First-principles data

crystal, space group, system, method, remark, result
cubic BAs, F-43m, "O on As's site, charge +1, O relaxed off the site, no free-carrier scattering, 1e20 defects/cm³", HSE06 (partly with r2SCAN force constants) + T-matrix and Boltzmann transport, "the same calculation in r2SCAN missed its lab check on dopants that give free carriers; from a small supercell, whose images affect the defect strongly", mean phonon-defect scattering rate (1.5 THz) 1.3 ns⁻¹; mean phonon-defect scattering rate (2 THz) 4.1 ns⁻¹; mean phonon-defect scattering rate (3 THz) 24 ns⁻¹; mean phonon-defect scattering rate (4 THz) 89 ns⁻¹; mean phonon-defect scattering rate (6 THz) 100 ns⁻¹; mean phonon-defect scattering rate (8 THz) 110 ns⁻¹
hydrogen-covered silicon (001) 2×1 surface, -, "reaction SiCl2(g) + H* → SiHCl2* (insertion in a surface bond) at a surface Ge atom next to Ge, 2.36 nm² cell", r2SCAN+rVV10, not checked against measurements, adsorption energy before reaction (negative if bound) -0.63 eV; reaction energy (from the separated reactants to the product) -2.17 eV